First-principles data

CsK2Cu3P2 (R-3m) | r2SCAN+rVV10 | electrons per atom (filled shells, P 3p) 4.5 | band centre from the valence band top (filled shells, P 3p) -2.11 eV